DFT results

Sr$_2$HfSnO$_6$ (P4/mmm, #123) (at a pressure of 7.5 GPa) was studied in GGA-PBEsol (remark: doubtful), where its harmonic average of the effective mass of holes over crystal directions equals 1.218 mₑ. L10 MnPd (P4/mmm, #123) (+3% shear deformation between [100] and [001]) was studied in WC, where its computed band-gap energy equals 0.00 eV. ZnTe$_2$O$_5$ (Pbcn, #60) was studied in r²SCAN (remark: without LO-TO splitting), where its highest Γ-point phonon frequency equals 797 1/cm. Sn2Ge3SiN8 (Pm) was studied in PET-MAD-S 1.6 (machine-learned potential) (remark: without LO-TO splitting), where its highest Γ-point phonon frequency equals 923 1/cm.